rev-vdW-DF2 run on reaction Hf(NH2)I3* + H* → Hf(NH2)I2* + HI* on the Hf/N-terminated HfN(100) surface (remark: freeing the products takes more than this barrier; a reactant or product has no intact minimum) finished: Hf-I bond length in the transition state (breaking bond) = 3.76 Å, r(I···H) of the newly forming bond in the transition structure = 1.94 Å, absolute value of the transition-state imaginary frequency, frozen slab = 278 cm⁻¹, net QTAIM charge on the adsorbate in the transition state = -0.95 e, E_ZPE(TS) − E_ZPE(IS) = -0.08 eV
rev-vdW-DF2 run on reaction HfI4* + Si* → HfI3* + SiI* on Si-terminated HfSi(210) (axes b < c < a) finished: Hf-I bond length in the transition state (breaking bond) = 3.62 Å, r(I···Si) of the newly forming bond in the transition structure = 3.22 Å, absolute value of the transition-state imaginary frequency, frozen slab = 51 cm⁻¹, net QTAIM charge on the adsorbate in the transition state = -0.96 e, E_ZPE(TS) − E_ZPE(IS) = 0.00 eV